Simulation summary

| formula | space group | system | functional | remark | result |
|---|---|---|---|---|---|
| rhombohedral CdO₄U | - | +1.5% biaxial strain in the (0001) plane | r2SCAN meta-GGA | - | calculated band gap 2.2 eV |
| As₂FeY₆ | P-62m | - | MACE-MPA-0 (machine-learned potential) | without LO-TO splitting | highest Γ-point phonon frequency 160 1/cm |
| O₇Sc₂V₂ | C2/m | spins ferromagnetic | SOGGA | - | largest single-site spin moment (m_max) 0.959 μ_B |
| MoSn3S7Te | P3m1 | - | HSE06 hybrid DFT | - | average DOS within approximately ±0.4 eV of the Fermi level 0.246 states/eV per atom |
| MnNi₅Pt₄ | P4/m | - | r2SCAN meta-GGA | - | net magnetization 0.9 Bohr magnetons per atom |
| PdPt2Al | P4/mmm | - | DFT-LDA | - | average DOS within approximately ±0.2 eV of the Fermi level 0.749 states/eV per atom; mean Fermi speed 3.809 10⁵ m/s |
| high-temperature copper(I) cyanide | - | on the lattice of AgCN | MACE-MPA-0+D3(BJ) (machine-learned potential) | - | incompressibility 14 GPa |
| Fe₂La₄OsRhSi₈ | Cm | - | r2SCAN meta-GGA | - | V/N 19 Å^3/atom |
| Mg2Hf2Nb | I4/mmm | - | r2SCAN meta-GGA | - | V/N 21 Å^3/atom |
| GaMo₆Ni | Pm-3 | - | r2SCAN+rVV10 | - | V/N 15 Å^3/atom |
| Co₅Mo | Cmmm | - | r2SCAN meta-GGA | - | net magnetization 1.1 Bohr magnetons per atom |
| HgIn₂Pt₃ | P4/mmm | +4.5% biaxial strain in the (001) plane | DFT (PBEsol) | - | average DOS within approximately ±0.2 eV of the Fermi level 0.422 states/eV per atom; average in-plane stress (tensile positive) 0.213 GPa |
| HgMgS₃Zn | P3m1 | - | r2SCAN meta-GGA | - | calculated lowest direct bandgap 1.212 eV |
| S₈Ta₂VW | Imm2 | at 1 GPa | rev-vdW-DF2 | - | average DOS within approximately ±0.4 eV of the Fermi level 0.568 states/eV per atom |
| Mg2Cd2S3Se | Pmm2 | - | TASK | - | electron effective mass m* 0.27 m_e |
| CsF₆Fe | R-3 | - | DFT (PBEsol) | - | elastic stiffness c33 34.20 GPa; elastic stiffness c44 2.97 GPa; largest single-site spin moment (m_max) 2.302 μ_B; Poisson's ratio (Voigt–Reuss–Hill average) 0.301; vL (polycrystal) 2.399 km/s; S-wave velocity of the polycrystalline material 1.279 km/s |